Computed values

Formula & Space group & Case & Method & Remark & Result \\
\hline
(10-10)-oriented MgSr$_2$S$_3$ surface & P-3m1 & 10.5 Å slab & TASK & - & ionization potential 4.43 eV \\
Sn$_2$NbZrS$_8$ & Pm & indium atom occupying a tin lattice site (InSn) (site 2 of 2), 1-in-8 replacement & PET-OMAD-S (machine-learned potential) & doubtful: it includes the strain energy of another functional's geometry & substitution energy 0.11 eV \\
Sc$_5$Te$_8$ & C2/m & neutral tellurium vacancy defect (VTe) (site 2 of 3), 26-atom supercell & r2SCAN & - & density of states within about 0.4 eV of the Fermi level 0.039 states/eV per atom \\
ZnCdMgO$_3$ & P-4m2 & neutral zinc vacancy defect (VZn), 48-atom host supercell, chemical potentials taken from the elemental phases & vdW-DF-C09 & doubtful: it includes the strain energy of another functional's geometry & defect formation energy 6.50 eV \\
ZnPSeS$_2$ & - & freestanding sheet & LDA & - & ionization potential 6.02 eV \\
SnMg$_2$SiN$_4$ & P222$_1$ & neutral nitrogen vacancy defect (VN) (next to 1 Si), 32-atom host supercell, chemical potentials taken from the elemental phases & HSE06 & - & defect formation energy 3.30 eV \\
RbNiInCl6 & P312 & - & PBEsol+SOC & - & net moment 0.22 μB per atom \\
W$_2$NbC$_3$ & P-6m2 & sulfur atom occupying a carbon lattice site (SC) (next to 6 W), 1-in-12 replacement & r²SCAN+D3(BJ) & - & substitution energy -0.21 eV \\
Nb4Pt & C2/m & (001) surface, 8.2 Å film & TASK & - & density of states within about 0.2 eV of the Fermi level 0.934 states/eV per atom \\
(101)-oriented Al$_4$PtGe surface & P4/mmm & 13.8 Å slab & BLYP & - & density of states within about 0.2 eV of the Fermi level 0.222 states/eV per atom \\
(100)-oriented Hg$_2$CdSTe$_2$ surface & Imm2 & 6.7 Å slab & SCAN+rVV10 & - & electron affinity 4.55 eV \\
(100)-oriented In$_4$Ag surface & I4/m & 3.4 Å slab & HISS & - & calculated band gap 0.00 eV \\
BaRhBiO6 & P312 & (11-20) surface, 5.4 Å film & PBEsol & - & electron affinity 5.63 eV \\
W4Sn2TeS7Se4 & P1 & middle pair & SOGGA11 & doubtful: it includes the strain energy of another functional's geometry & interaction energy of the pair (negative for attraction) 0.196 eV \\
La$_2$MgSi$_2$ & P4/mbm & - & HSE12 & - & density of states within about 0.4 eV of the Fermi level 0.253 states/eV per atom \\
TiCa$_6$O$_8$ & Fm-3m & neutral oxygen vacancy defect (VO) (5-fold site), 30-atom supercell & HSE06 & - & calculated widest gap near the Fermi level 3.669 eV; calculated gap between filled and empty levels 1.336 eV \\